Calculated properties

We ran PBEsol on r2SCAN geometries on one impact of a neutral 5 eV Ar atom on (0001) facet of a graphite crystal (projectile launched 60° from the normal, aimed to miss one top-layer carbon atom by 1.79 Å and another by 1.37 Å, 0 K substrate, taken when the projectile feels the strongest force) (remark: not checked against measurements; one trajectory, not a mean) and found that its potential energy (relative to the slab at rest and the projectile far away) is 0.93 eV. When one impact of a neutral 50 eV Ar atom on clean m-HfO₂(-111) (incident along the normal, aimed at a point 0.1 Å from the highest atom, which is O, on a line that passes 0.10 Å from O at the top and 1.82 Å from Hf 0.9 Å below the top, slab at 0 K, at the moment of the greatest force on the projectile) is calculated with RPBE on r2SCAN geometries (remark: not checked against measurements; one trajectory, not a mean), the potential energy (relative to the slab at rest and the projectile far away) is 23.82 eV. We ran PBEsol on r2SCAN geometries on one impact of a neutral 25 eV He atom on clean W(100) (incident along the normal, on a line that passes 0.46 Å from W at the top and 1.80 Å from W 1.5 Å below the top, slab at 0 K, at the moment of the greatest force on the projectile) (remark: not checked against measurements; one trajectory, not a mean) and found that its potential energy (relative to the slab at rest and the projectile far away) is 20.02 eV. When one impact of a neutral 6.8 eV Xe atom on clean Pt(111) (projectile launched 30° from the normal, aimed to miss one top-layer platinum atom by 0.85 Å and another by 1.93 Å, 0 K substrate, taken when the projectile feels the strongest force) is calculated with r²SCAN (remark: not checked against measurements; one trajectory, not a mean), the potential energy (relative to the slab at rest and the projectile far away) is 3.88 eV. When one impact of a neutral 5 eV Cl atom on MoS₂ in the monolayer limit (incident along the normal, on a line that passes 1.44 Å from S at the top and 1.89 Å from S at the top, slab at 0 K, at the moment of the greatest force on the projectile) is calculated with RPBE on r2SCAN geometries (remark: not checked against measurements; one trajectory, not a mean), the potential energy (relative to the slab at rest and the projectile far away) is 4.16 eV. We ran r²SCAN on one impact of a neutral 50 eV Ar atom on Si(100)-(2×1):Cl with one Cl per dimer Si atom (incident along the normal, on a line that passes 0.51 Å from Cl 1.9 Å above the top and 0.27 Å from Si at the top, slab at 0 K, at the moment of the greatest force on the projectile) (remark: not checked against measurements; one trajectory, not a mean) and found that its potential energy (relative to the slab at rest and the projectile far away) is 22.86 eV. We ran PBEsol on r2SCAN geometries on one impact of a neutral 5 eV Cl atom on clean Mo(110) (incident perpendicular to a 0 K slab, targeted 0.1 Å from the uppermost Mo atom, undeflected path passing 0.10 Å from a top Mo atom and 1.47 Å from one 2.1 Å below the top, at the instant of peak force on the projectile) (remark: not checked against measurements; one trajectory, not a mean) and found that its potential energy (relative to the slab at rest and the projectile far away) is 2.85 eV. We ran RPBE on r2SCAN geometries on one impact of a neutral 5 eV H atom on NH₂/NH-terminated amorphous Si₃N₄ after structural rearrangement (incident along the normal, on a line that passes 1.12 Å from N 4.2 Å below the top and 0.41 Å from Si 5.2 Å below the top, slab at 0 K, at the moment of the greatest force on the projectile) (remark: not checked against measurements; one trajectory, not a mean; a learned potential made the glass) and found that its potential energy (relative to the slab at rest and the projectile far away) is 3.93 eV. We ran PBEsol on r2SCAN geometries on one impact of a neutral 25 eV H atom on a-SiO₂ with 1.4 free OH/nm² (incident along the normal, aimed at a point 0.1 Å from the highest Si atom, on a line that passes 1.28 Å from O at the top and 1.96 Å from H 0.1 Å above the top, slab at 0 K, at the moment of the greatest force on the projectile) (remark: not checked against measurements; the pseudopotentials make the closest collision's repulsion too low; one trajectory, not a mean; a learned potential made the glass) and found that its potential energy (relative to the slab at rest and the projectile far away) is 23.47 eV. We ran r²SCAN on one impact of a neutral 15 eV Ar atom on bare Ru(0001) (incident along the normal, aimed at a point 0.1 Å from the highest Ru atom, on a line that passes 0.10 Å from Ru at the top and 1.48 Å from Ru 2.0 Å below the top, slab at 0 K, at the moment of the greatest force on the projectile) (remark: not checked against measurements; one trajectory, not a mean) and found that its potential energy (relative to the slab at rest and the projectile far away) is 11.46 eV. We ran r2SCAN+rVV10 on r2SCAN geometries on one impact of a neutral 50 eV Ar atom on bare Cu(111) (incident along the normal, aimed at a point 0.1 Å from the middle of the widest gap between the top atoms, on a line that passes 1.36 Å from Cu at the top and 1.47 Å from Cu at the top, slab at 0 K, at the moment of the greatest force on the projectile) (remark: not checked against measurements; one trajectory, not a mean) and found that its potential energy (relative to the slab at rest and the projectile far away) is 17.99 eV.